Calculations on the InAlAs (75% In)/InAlAs (31.25% In) heterojunction, pseudomorphic on InP(001) with HSE06+SOC yield a conduction band step from In0.75Al0.25As to In0.3125Al0.6875As of 0.612 eV, a valence band step from In0.3125Al0.6875As to In0.75Al0.25As of 0.218 eV, a calculated E_g(In0.75Al0.25As) of 0.878 eV and a calculated E_g(In0.3125Al0.6875As) of 1.71 eV.

Calculations on cubic lanthanum zirconate (110) on top of cubic TaRuSb(110) with r²SCAN+rVV10 yield an interfacial work of separation of 1.15 J/m², a minimum atom–atom distance between film and substrate of 1.93 Å and an interfacial dipole shift of -1.47 eV.

Calculations on orthorhombic strontium hafnate (001) on top of cubic thorium dioxide (110) with r²SCAN+rVV10 yield an interfacial work of separation of 1.38 J/m², a minimum atom–atom distance between film and substrate of 2.37 Å and an interfacial dipole shift of 1.45 eV.

With r²SCAN+rVV10 with HSE06 band edges, we obtain for tetragonal bismuth oxychloride (001) on monoclinic Bi2In4S9(001), coincidence cell 2 a valence band step from Bi2In4S9 to BiOCl of -2.06 eV and a conduction band step from Bi2In4S9 to BiOCl of -1.01 eV.